Ga$_{2}$MnO$_{8}$Sb [Cmmm, #65]
functional: HISS
maximum site-projected spin moment: 2.726 Bohr magnetons

AsCuMg [P3m1, #156], V$_{\mathrm{Cu}}^{0}$ center (10-fold site), 54-atom supercell, referenced to the pure elements
functional: PET-OMat-S (machine-learned potential)
formation energy E$_{f}$: -0.1 eV

HgZn2S3 [Pmm2], neutral Zn vacancy (site 1 of 3), 48-atom cell
functional: HSE
calculated largest energy gap near the Fermi level: 1.828 eV
calculated ε(lowest unoccupied) − ε(highest occupied): 0.000 eV

Cd$_{2}$HgSeTe$_{2}$ [Cm, #8], (010) facet, 9.0-Å-thick slab
functional: N12-SX
remark: doubtful: it includes the strain energy of another functional's geometry
surface energy γ: 0.2 J/m2